Calculated properties

compound, system, functional, remark, initial-state Ga 1s binding-energy shift (relative to its element's mean in the defect-free film) [eV], initial-state Ga 1s binding-energy shift (relative to the same atom without the defect) [eV]
"InGaZnO4 (amorphous, quench rate = 270 K/ps)", "Ga atom (bonded to 4 O; 3.29 Å from the defect) at an O vacancy holding one H (charge +1; as H on metal; the missing O was bonded to 2 In and 1 Zn; nearest metals Zn at 1.9 Å, In at 2.1 Å, In at 2.3 Å, Ga at 3.2 Å and Ga at 3.3 Å)", r2SCAN, "not checked against measurements; a learned potential made the glass; without the cell's charged background, about 0.2 eV higher per unit of positive charge; with the core hole its sign may differ", 0.13, 0.14